First-principles data

According to AM05, AlSc$_{3}$O$_{6}$ (R3) (uniaxially strained by +1.5% along [0001]) (remark: doubtful) has a direction-averaged hole mass m$_{h}$ (harmonic mean) of 2.362 m_e.
At the PBEsol+D3 level, SnSiC$_{2}$ (P3m1) (P3m1 configuration, 38% heteroatomic pairs) shows a direction-averaged hole mass m$_{h}$ (harmonic mean) of 0.504 m_e.
According to DFT-PBEsol, Ga$_{3}$AlP$_{4}$ (P3m1) (+2% [0001] uniaxial strain, lateral dimensions fixed) has a direction-averaged hole mass m$_{h}$ (harmonic mean) of 0.272 m_e, an energy relative to the unstrained structure of 4.327 meV atom⁻¹ and a stress along the uniaxial loading direction (positive for tension) of 3.546 GPa.
At the DFT-PBE level, SnSiO$_{4}$ (C2) (+3% [001] uniaxial strain, lateral dimensions fixed) (remark: doubtful) shows a direction-averaged hole mass m$_{h}$ (harmonic mean) of 6.589 m_e.
According to DFT (LDA), InGaAl2O6 (Cm, No. 8) has a direction-averaged hole mass m$_{h}$ (harmonic mean) of 4.746 m_e.
According to DFT-PBEsol, TaSbO$_{5}$ (I4mm) (remark: doubtful) has a direction-averaged hole mass m$_{h}$ (harmonic mean) of 1.463 m_e.
At the DFT-PBE level, Mn$_{2}$SSe (C222) (remark: doubtful) shows a direction-averaged hole mass m$_{h}$ (harmonic mean) of 1.686 m_e.
According to DFT-PBE, Cu2SiP2Cl2 (Fmm2) (remark: doubtful) has a direction-averaged hole mass m$_{h}$ (harmonic mean) of 0.459 m_e.